formula & symmetry & theory & result & experimental value \\
\hline
TiGe₃Se₆ & R3 & r2SCAN+rVV10 & crystal density 5.09 g/cm3; cohesion energy 3.85 eV/atom & - \\
LiGa3SnP4 & P3m1 & r2SCAN+rVV10 & crystal density 4.04 g/cm3; cohesion energy 3.59 eV/atom & - \\
Hf3Ti2GeB8 & P-6m2 & DFT (PBEsol) & crystal density 9.05 g/cm3; energy above the convex hull of competing phases 35 meV per atom; DOS at the Fermi level 0.16 per eV per atom & - \\
SrZnOTe & P6₃mc & r2SCAN meta-GGA & crystal density 5.26 g/cm3; energy above the convex hull of competing phases 25 meV per atom; cohesion energy 3.89 eV/atom & - \\
ScZr₄NbN₆ & C2/m & DFT (PBEsol) & crystal density 7.10 g/cm3; energy above the convex hull of competing phases 45 meV per atom; DOS at the Fermi level 0.28 per eV per atom & - \\
BiSc₇Se₁₂ & C2/m & r2SCAN meta-GGA & crystal density 4.82 g/cm3; energy above the convex hull of competing phases 18 meV per atom; cohesion energy 4.80 eV/atom & - \\
ReIrB₂ & Imm2 & r2SCAN meta-GGA & crystal density 15.77 g/cm3; energy above the convex hull of competing phases 100 meV per atom; cohesion energy 7.04 eV/atom; DOS at the Fermi level 0.50 per eV per atom & - \\
Zr3C2N & P-3m1 & r2SCAN meta-GGA & crystal density 6.76 g/cm3; energy above the convex hull of competing phases 1 meV per atom; cohesion energy 7.55 eV/atom; DOS at the Fermi level 0.17 per eV per atom & - \\
tin ditelluride & P3̄m1 & vdW-DF3-opt2 & crystal density 6.65 g/cm3; energy above the convex hull of competing phases 68 meV per atom; DOS at the Fermi level 0.55 per eV per atom & - \\
HgAu₂SnS₄ & C2/m & r2SCAN meta-GGA & crystal density 7.18 g/cm3; cohesion energy 3.03 eV/atom & - \\
Ca₂ZrN₂ & R3̄m & r2SCAN+rVV10 & crystal density 3.84 g/cm3; energy above the convex hull of competing phases 62 meV per atom; cohesion energy 5.41 eV/atom; DOS at the Fermi level 0.33 per eV per atom & - \\
ordered Sn₀.₅Ge₀.₅Te & P2₁/m & r2SCAN+rVV10 & crystal density 6.11 g/cm3; energy above the convex hull of competing phases 48 meV per atom; cohesion energy 3.26 eV/atom & - \\
SrPb₂Sn₂ & Cmcm & r2SCAN meta-GGA & crystal density 8.02 g/cm3; energy above the convex hull of competing phases 26 meV per atom; cohesion energy 3.13 eV/atom; DOS at the Fermi level 0.48 per eV per atom & - \\
WMo(BO₃)₂ & R3̄ & r2SCAN+U & crystal density 6.48 g/cm3; energy above the convex hull of competing phases 15 meV per atom & - \\
Zr₃Ru₂CuIn₃ & P6̄2m & r2SCAN meta-GGA & crystal density 8.77 g/cm3; energy above the convex hull of competing phases 13 meV per atom; cohesion energy 5.00 eV/atom; DOS at the Fermi level 0.51 per eV per atom & - \\
Cs2Au & I4/mmm & r2SCAN+rVV10 & crystal density 4.54 g/cm3; energy above the convex hull of competing phases 18 meV per atom; cohesion energy 1.99 eV/atom; DOS at the Fermi level 0.58 per eV per atom & - \\
thorium monoselenide & Fm3̄m & DFT (PBEsol) & crystal density 10.20 g/cm3; energy above the convex hull of competing phases -92 meV per atom; DOS at the Fermi level 0.74 per eV per atom & density 10.18 g/cm³ (NaCl type, X-ray density, X-ray diffraction) \\
TaGeAs & C2/m & r2SCAN meta-GGA & crystal density 9.93 g/cm3; energy above the convex hull of competing phases 135 meV per atom; cohesion energy 5.19 eV/atom; DOS at the Fermi level 0.28 per eV per atom & - \\
Zn₄PdO₅ & P2/m & r2SCAN meta-GGA & crystal density 6.26 g/cm3; energy above the convex hull of competing phases 67 meV per atom; cohesion energy 3.78 eV/atom & - \\
CuHg₂AlTe₄ & Pmn2₁ & r2SCAN+rVV10 & crystal density 6.79 g/cm3; energy above the convex hull of competing phases 7 meV per atom; cohesion energy 2.68 eV/atom & - \\
hexagonal NiSe & P63/mmc & r2SCAN meta-GGA & crystal density 7.08 g/cm3; energy above the convex hull of competing phases -13 meV per atom; cohesion energy 3.94 eV/atom & density 7.2 g/cm³ (hexagonal, 298 K); NiSe (phase not stated): cohesive energy 728 kJ/mol (heats of formation) \\
zinc-blende ruthenium monocarbide & - & r2SCAN+rVV10 & crystal density 8.12 g/cm3; cohesion energy 6.82 eV/atom & - \\
Pt₈Te & I4/mmm & r2SCAN+rVV10 & crystal density 19.68 g/cm3; energy above the convex hull of competing phases 110 meV per atom; cohesion energy 5.63 eV/atom; DOS at the Fermi level 0.93 per eV per atom & - \\
Pt₂VO₆ & I4/m & r2SCAN+U & crystal density 7.60 g/cm3; energy above the convex hull of competing phases 64 meV per atom & - \\